Relaxed structures from a DFT study of W on C's site at the 30° Shockley partial in C (Fd-3m)

They can include metastable forms and reference structures, such as a clean host or a free molecule. Learned potentials proposed many of the starting structures, and made any amorphous part.

The defect in the dipole's cell (C575W, net moment 2 μB), relaxed in r2SCAN:
576
Lattice="13.4648 -12.3769 0.6472 12.7765 12.3769 -0.4994 0 0 10.0687" pbc="T T T"
C 7.866 5.895 -0.172
C 10.815 3.849 -0.056
C 16.618 4.387 -0.079
C 12.259 5.908 -0.051
C 16.61 5.916 -0.088
C 9.336 6.42 -0.103
C 18.055 6.433 -0.13
C 9.356 7.975 -0.079
C 9.403 1.778 -0.024
C 13.772 1.802 0.008
C 10.848 2.307 -0.018
C 15.207 2.325 -0.017
C 15.179 3.863 -0.047
C 12.268 4.367 -0.044
C 13.713 6.422 -0.048
C 13.725 7.961 -0.032
C 10.833 8.485 -0.034
C 15.174 8.471 -0.042
C 10.889 10.032 0.021
C 15.199 10.01 -0.005
C 12.349 10.546 0.039
C 8.116 -0.295 0.132
C 12.393 -0.261 0.081
C 9.507 0.235 0.075
W 19.935 -2.198 0.23
C 8.141 -1.855 0.205
C 18.358 -4.427 0.313
C 6.736 -3.942 0.311
C 6.735 -2.456 0.302
C 5.281 -4.429 0.373
C 19.851 -4.103 0.4
C 3.855 -1.861 0.469
C 3.887 -0.284 0.561
C 2.507 0.249 0.626
C 21.71 -1.656 0.7
C 2.629 1.812 0.743
C 25.89 -0.261 0.768
C 24.475 0.271 0.806
C 4.129 2.311 0.805
C 21.608 -0.169 0.902
C 4.158 3.854 0.865
C 21.672 2.395 0.995
C 21.683 3.915 1.008
C 5.642 4.345 0.981
C 20.233 1.903 1.114
C 8.611 3.832 1.142
C 18.787 4.414 1.107
C 18.782 5.932 1.104
C 7.138 6.401 1.07
C 6.027 -0.439 1.201
C 7.183 1.74 1.155
C 15.943 1.817 1.243
C 8.64 2.288 1.188
C 17.37 2.35 1.197
C 13.003 3.854 1.223
C 17.349 3.883 1.166
C 10.073 4.36 1.182
C 14.448 4.372 1.213
C 10.068 5.907 1.174
C 14.439 5.909 1.205
C 11.532 6.422 1.204
C 15.886 6.424 1.184
C 11.549 7.967 1.225
C 15.892 7.955 1.195
C 13.01 8.479 1.24
C 14.569 -0.253 1.328
C 18.867 -0.178 1.327
C 11.655 0.251 1.331
C 15.999 0.274 1.3
C 11.592 1.794 1.265
C 13.034 2.314 1.256
C 13.05 10.023 1.285
C 14.502 10.537 1.283
C 11.755 -10.536 1.387
C 13.209 -10.026 1.388
C 13.24 -8.484 1.43
C 14.7 -7.977 1.447
C 11.786 -4.375 1.449
C 13.23 -3.859 1.438
C 13.192 -2.317 1.404
C 10.285 -1.817 1.416
C 14.629 -1.798 1.396
C 10.225 -0.274 1.358
C 7.347 0.199 1.351
C 10.352 -7.956 1.47
C 10.353 -6.425 1.479
C 14.708 -6.433 1.465
C 11.8 -5.912 1.459
C 16.169 -5.928 1.496
C 16.159 -4.377 1.486
C 8.885 -3.883 1.494
C 17.62 -3.863 1.531
C 8.86 -2.346 1.463
C 17.541 -2.301 1.507
C 6.01 -1.911 1.55
C 20.224 0.428 1.478
C 19.115 -6.475 1.626
C 7.456 -5.935 1.558
C 7.45 -4.416 1.555
C 20.608 -4.431 1.711
C 4.559 -3.916 1.657
C 4.575 -2.394 1.672
C 18.91 -1.69 1.693
C 22.101 -3.877 1.813
C 4.739 0.21 1.795
C 22.214 -2.311 1.917
C 1.79 -0.272 1.867
C 0.373 0.259 1.905
C 23.679 -1.822 1.97
C 23.766 -0.244 2.061
C 22.392 0.317 2.128
C 4.865 1.76 2.06
C 22.403 1.875 2.207
C 6.386 2.24 2.305
C 6.386 3.812 2.29
C 20.959 4.427 2.291
C 19.503 2.454 2.36
C 19.503 3.94 2.351
C 7.864 4.338 2.366
C 16.621 4.387 2.438
C 7.865 5.892 2.354
C 16.612 5.917 2.429
C 9.335 6.422 2.417
C 18.058 6.433 2.387
C 9.352 7.978 2.438
C 18.105 0.323 2.538
C 9.394 1.777 2.496
C 13.774 1.802 2.525
C 18.086 1.868 2.462
C 10.845 2.305 2.501
C 15.209 2.324 2.501
C 10.813 3.848 2.462
C 15.181 3.863 2.47
C 12.267 4.366 2.473
C 12.259 5.908 2.466
C 13.714 6.422 2.469
C 13.727 7.963 2.486
C 10.831 8.485 2.49
C 15.179 8.474 2.475
C 15.213 10.015 2.511
C 13.916 -10.55 2.634
C 12.4 -0.261 2.598
C 16.714 -0.233 2.586
C 9.467 0.236 2.605
C 13.831 0.259 2.577
C 10.895 10.032 2.554
C 12.35 10.545 2.57
C 11.057 -10.003 2.676
C 15.387 -10.037 2.657
C 11.074 -8.469 2.71
C 15.423 -8.495 2.707
C 12.522 -7.963 2.7
C 12.527 -6.426 2.714
C 13.979 -5.916 2.718
C 9.616 -4.387 2.74
C 13.964 -4.375 2.708
C 11.054 -3.865 2.708
C 15.414 -3.86 2.722
C 11.021 -2.326 2.675
C 15.359 -2.314 2.689
C 8.118 -1.837 2.726
C 12.454 -1.805 2.651
C 16.785 -1.79 2.7
C 8.024 -0.304 2.66
C 16.897 -7.994 2.756
C 8.183 -6.435 2.793
C 16.907 -6.442 2.774
C 9.627 -5.917 2.751
C 18.38 -5.935 2.842
C 18.377 -4.37 2.826
C 6.717 -3.899 2.832
C 6.702 -2.355 2.823
C 5.279 -4.42 2.891
C 19.858 -3.85 2.899
C 19.857 -2.27 2.902
C 3.89 -1.86 2.984
C 21.428 -1.767 3.128
C 3.993 -0.303 3.066
C 2.555 0.245 3.126
C 20.275 0.432 3.173
C 25.882 -0.261 3.301
C 21.597 -0.211 3.33
C 24.466 0.274 3.339
C 2.642 1.809 3.255
C 4.135 2.306 3.318
C 4.164 3.856 3.378
C 20.257 1.907 3.536
C 21.681 2.405 3.494
C 21.687 3.921 3.521
C 5.645 4.351 3.495
C 18.786 4.417 3.634
C 18.782 5.934 3.629
C 7.124 6.435 3.567
C 7.161 1.732 3.683
C 8.633 2.282 3.708
C 17.367 2.356 3.721
C 8.606 3.829 3.661
C 13.003 3.855 3.74
C 17.347 3.888 3.691
C 10.071 4.358 3.699
C 14.448 4.373 3.729
C 10.066 5.908 3.691
C 14.439 5.909 3.722
C 11.531 6.421 3.721
C 15.885 6.424 3.701
C 11.546 7.965 3.743
C 15.89 7.953 3.713
C 18.965 -0.196 3.762
C 11.657 0.251 3.839
C 15.991 0.272 3.827
C 11.593 1.794 3.78
C 15.94 1.818 3.767
C 13.034 2.314 3.771
C 13.01 8.478 3.757
C 13.054 10.022 3.802
C 14.506 10.537 3.799
C 11.754 -10.536 3.911
C 13.209 -10.024 3.91
C 13.24 -8.483 3.949
C 13.186 -2.318 3.925
C 10.286 -1.817 3.927
C 14.62 -1.8 3.918
C 10.232 -0.273 3.865
C 14.563 -0.253 3.854
C 7.271 0.198 3.936
C 10.353 -7.953 3.987
C 14.701 -7.974 3.965
C 10.354 -6.424 3.997
C 14.71 -6.431 3.982
C 11.799 -5.912 3.977
C 16.174 -5.921 4.013
C 11.784 -4.375 3.967
C 16.162 -4.371 4.001
C 8.886 -3.883 4.005
C 13.227 -3.86 3.957
C 17.628 -3.849 4.04
C 8.861 -2.346 3.974
C 17.592 -2.297 3.992
C 19.08 -1.746 4.034
C 19.118 -6.459 4.138
C 7.456 -5.934 4.068
C 7.451 -4.417 4.062
C 20.596 -4.371 4.208
C 4.555 -3.919 4.179
C 4.566 -2.401 4.209
C 5.985 -1.907 4.16
C 22.081 -3.867 4.327
C 22.118 -2.311 4.396
C 1.801 -0.272 4.374
C 4.66 0.217 4.378
C 0.383 0.26 4.412
C 23.618 -1.813 4.458
C 5.971 -0.436 4.525
C 23.701 -0.246 4.583
C 22.259 0.303 4.641
C 4.844 1.771 4.588
C 22.358 1.86 4.719
C 6.379 2.254 4.824
C 6.382 3.821 4.805
C 20.961 4.42 4.807
C 19.536 2.357 4.87
C 19.521 3.9 4.863
C 7.86 4.347 4.876
C 7.858 5.912 4.86
C 16.609 5.919 4.946
C 9.33 6.428 4.929
C 18.055 6.435 4.904
C 18.207 0.309 5.025
C 9.403 1.776 5.01
C 13.769 1.803 5.041
C 18.113 1.844 4.963
C 10.848 2.307 5.016
C 15.204 2.327 5.017
C 10.815 3.849 4.978
C 15.177 3.865 4.986
C 12.268 4.366 4.99
C 16.616 4.393 4.953
C 12.26 5.907 4.983
C 13.714 6.421 4.986
C 9.343 7.983 4.951
C 13.725 7.96 5.003
C 10.822 8.487 5
C 15.175 8.471 4.992
C 15.202 10.01 5.03
C 13.921 -10.549 5.148
C 12.39 -0.261 5.115
C 16.759 -0.238 5.082
C 9.507 0.234 5.109
C 13.821 0.259 5.093
C 10.864 10.032 5.053
C 12.34 10.547 5.074
C 11.039 -10.015 5.194
C 15.391 -10.038 5.172
C 11.066 -8.475 5.227
C 15.425 -8.494 5.221
C 12.519 -7.967 5.217
C 12.526 -6.427 5.231
C 13.979 -5.915 5.234
C 13.965 -4.373 5.224
C 11.051 -3.865 5.225
C 15.418 -3.857 5.234
C 11.015 -2.325 5.193
C 15.376 -2.312 5.191
C 8.141 -1.855 5.239
C 12.446 -1.805 5.168
C 16.828 -1.786 5.194
C 8.116 -0.295 5.167
C 16.899 -7.993 5.271
C 8.181 -6.433 5.31
C 16.909 -6.44 5.289
C 9.626 -5.917 5.268
C 9.613 -4.386 5.258
C 18.376 -4.364 5.338
C 6.737 -3.942 5.345
C 6.736 -2.456 5.337
C 18.381 -5.93 5.357
C 5.281 -4.428 5.407
C 19.852 -3.833 5.408
C 19.846 -2.249 5.373
C 3.857 -1.861 5.504
C 21.38 -1.766 5.647
C 3.889 -0.283 5.596
C 2.509 0.25 5.66
C 25.884 -0.262 5.803
C 24.464 0.269 5.84
C 2.631 1.814 5.777
C 4.13 2.314 5.839
C 21.507 -0.213 5.909
C 4.161 3.859 5.898
C 21.668 2.394 6.026
C 21.682 3.916 6.041
C 5.643 4.352 6.011
C 20.23 1.913 6.142
C 18.786 4.418 6.139
C 18.782 5.935 6.138
C 7.121 6.436 6.079
C 6.027 -0.439 6.236
C 7.183 1.739 6.188
C 8.64 2.287 6.219
C 17.366 2.362 6.221
C 8.611 3.831 6.171
C 17.346 3.89 6.195
C 10.072 4.36 6.213
C 14.448 4.373 6.247
C 10.066 5.909 6.204
C 14.439 5.909 6.239
C 11.53 6.422 6.236
C 15.886 6.425 6.219
C 15.892 7.955 6.23
C 18.881 -0.188 6.322
C 15.992 0.276 6.325
C 11.591 1.794 6.299
C 15.94 1.82 6.272
C 13.033 2.314 6.29
C 13.002 3.855 6.258
C 11.545 7.967 6.256
C 13.008 8.479 6.271
C 13.05 10.023 6.313
C 14.502 10.537 6.314
C 11.752 -10.539 6.422
C 13.209 -10.027 6.423
C 13.187 -2.318 6.434
C 14.622 -1.799 6.421
C 10.225 -0.274 6.393
C 14.564 -0.252 6.356
C 7.347 0.199 6.385
C 11.654 0.251 6.365
C 13.239 -8.484 6.464
C 10.35 -7.956 6.505
C 14.701 -7.976 6.481
C 10.352 -6.425 6.514
C 14.71 -6.432 6.498
C 11.799 -5.913 6.493
C 16.173 -5.922 6.528
C 11.784 -4.376 6.483
C 16.16 -4.373 6.515
C 8.885 -3.882 6.529
C 13.228 -3.86 6.472
C 8.859 -2.346 6.497
C 17.578 -2.298 6.49
C 10.284 -1.817 6.45
C 19.043 -1.745 6.489
C 20.211 0.441 6.489
C 7.456 -5.933 6.592
C 7.45 -4.415 6.589
C 17.621 -3.85 6.551
C 6.011 -1.911 6.584
C 19.116 -6.458 6.653
C 20.591 -4.368 6.721
C 4.56 -3.916 6.691
C 4.576 -2.394 6.707
C 22.078 -3.869 6.846
C 4.74 0.211 6.829
C 22.113 -2.321 6.908
C 1.789 -0.272 6.899
C 0.372 0.26 6.936
C 23.623 -1.818 6.965
C 23.742 -0.252 7.081
C 22.357 0.282 7.143
C 4.865 1.761 7.093
C 22.39 1.86 7.231
C 6.386 2.241 7.337
C 6.385 3.813 7.319
C 20.958 4.429 7.323
C 19.499 2.461 7.387
C 19.501 3.944 7.383
C 7.864 4.337 7.385
C 7.865 5.889 7.366
C 9.333 6.422 7.444
C 18.057 6.433 7.421
C 18.089 0.345 7.518
C 9.394 1.777 7.529
C 18.079 1.878 7.467
C 10.844 2.305 7.534
C 15.208 2.325 7.533
C 10.813 3.848 7.495
C 15.18 3.864 7.504
C 12.267 4.366 7.507
C 16.62 4.388 7.471
C 12.259 5.908 7.499
C 16.611 5.917 7.463
C 13.714 6.422 7.503
C 9.348 7.979 7.469
C 13.726 7.963 7.518
C 10.827 8.486 7.515
C 15.179 8.474 7.508
C 15.212 10.015 7.543
C 12.399 -0.26 7.631
C 16.705 -0.225 7.599
C 9.468 0.237 7.64
C 13.83 0.26 7.609
C 13.774 1.803 7.558
C 10.885 10.032 7.559
C 12.346 10.546 7.585
C 13.916 -10.55 7.666
C 11.05 -10.011 7.707
C 15.387 -10.037 7.69
C 11.07 -8.473 7.742
C 15.423 -8.495 7.74
C 12.52 -7.966 7.733
C 12.526 -6.427 7.747
C 13.964 -4.374 7.74
C 11.054 -3.865 7.742
C 15.414 -3.858 7.748
C 11.021 -2.326 7.709
C 15.358 -2.312 7.695
C 12.453 -1.805 7.684
C 16.783 -1.784 7.689
C 8.024 -0.303 7.695
C 16.897 -7.994 7.788
C 8.183 -6.434 7.827
C 16.907 -6.442 7.806
C 9.627 -5.917 7.785
C 13.979 -5.916 7.751
C 9.616 -4.387 7.775
C 19.801 -2.246 7.826
C 8.118 -1.837 7.761
C 18.377 -5.935 7.872
C 5.279 -4.42 7.926
C 18.37 -4.369 7.852
C 6.717 -3.899 7.867
C 19.835 -3.841 7.919
C 6.702 -2.355 7.858
C 3.89 -1.86 8.017
C 3.993 -0.304 8.1
C 21.404 -1.759 8.166
C 2.554 0.244 8.159
C 20.256 0.44 8.184
C 25.879 -0.261 8.326
C 2.641 1.807 8.288
C 21.575 -0.213 8.366
C 24.461 0.273 8.363
C 4.134 2.303 8.35
C 4.161 3.851 8.411
C 21.676 2.403 8.522
C 5.642 4.343 8.525
C 20.251 1.907 8.564
C 21.685 3.92 8.552
C 7.136 6.395 8.576
C 18.897 -0.14 8.704
C 7.161 1.733 8.716
C 8.633 2.282 8.74
C 17.367 2.353 8.748
C 8.607 3.83 8.691
C 17.347 3.885 8.723
C 10.072 4.358 8.731
C 18.786 4.415 8.668
C 10.067 5.906 8.722
C 18.782 5.933 8.664
C 15.885 6.423 8.736
C 15.89 7.953 8.748
C 18.891 -1.614 8.789
C 11.593 1.794 8.814
C 15.94 1.818 8.798
C 13.034 2.314 8.806
C 13.003 3.854 8.774
C 14.448 4.372 8.764
C 14.438 5.909 8.756
C 11.531 6.422 8.753
C 11.547 7.966 8.773
C 13.01 8.479 8.788
C 13.051 10.022 8.829
C 14.504 10.536 8.829
C 11.751 -10.537 8.94
C 13.207 -10.026 8.941
C 14.627 -1.798 8.943
C 10.232 -0.272 8.9
C 14.565 -0.253 8.884
C 11.659 0.251 8.874
C 15.989 0.274 8.854
C 13.239 -8.484 8.982
C 10.352 -7.954 9.02
C 14.7 -7.976 8.998
C 10.354 -6.424 9.031
C 14.709 -6.432 9.015
C 11.8 -5.912 9.011
C 16.171 -5.925 9.045
C 11.786 -4.375 9.001
C 16.162 -4.371 9.033
C 8.886 -3.883 9.04
C 13.23 -3.859 8.99
C 8.861 -2.346 9.009
C 13.191 -2.317 8.955
C 17.538 -2.275 8.97
C 10.287 -1.817 8.962
C 7.271 0.198 8.97
C 7.456 -5.935 9.102
C 7.451 -4.417 9.096
C 17.625 -3.85 9.064
C 19.113 -6.475 9.166
C 20.604 -4.442 9.235
C 4.555 -3.92 9.214
C 4.565 -2.401 9.243
C 5.985 -1.907 9.195
C 22.098 -3.88 9.372
C 22.196 -2.304 9.436
C 1.8 -0.273 9.406
C 4.66 0.216 9.412
C 0.382 0.258 9.443
C 23.662 -1.813 9.466
C 5.971 -0.436 9.559
C 23.717 -0.241 9.605
C 4.843 1.77 9.623
C 22.278 0.324 9.67
C 22.363 1.87 9.746
C 6.382 3.817 9.84
C 20.961 4.417 9.841
C 6.378 2.253 9.859
C 19.535 2.349 9.906
C 19.521 3.895 9.899
C 7.863 4.341 9.911
C 18.11 1.841 9.999
C 16.753 -0.235 10.118
C 13.825 0.258 10.129
C 18.189 0.313 10.052
C 13.919 -10.552 10.18
C 11.041 -10.011 10.225
C 15.388 -10.042 10.205
C 11.019 -2.325 10.227
C 15.378 -2.31 10.227
C 12.452 -1.805 10.203
C 16.819 -1.777 10.225
C 11.068 -8.474 10.26
C 15.421 -8.501 10.255
C 12.52 -7.966 10.251
C 16.89 -8.005 10.305
C 16.897 -6.462 10.323
C 8.181 -6.435 10.344
C 12.526 -6.426 10.265
C 9.626 -5.918 10.302
C 13.98 -5.915 10.268
C 9.613 -4.386 10.292
C 13.968 -4.373 10.258
C 11.053 -3.865 10.26
C 15.421 -3.857 10.27
C 18.354 -5.969 10.39
